Simulation summary

| Compound | Space group | Functional | Result |
|---|---|---|---|
| Rb4Gd2MgHfO8 | Cmcm, #63 | r2SCAN+rVV10 | theoretical density 6.42 g/cm^3; ΔE vs. competing phases 73 meV per atom; E_coh per atom 5.50 eV atom⁻¹ |
| TiTaFeCoAs2 | P21/m | r²SCAN | formation energy per atom -0.52 eV atom⁻¹ |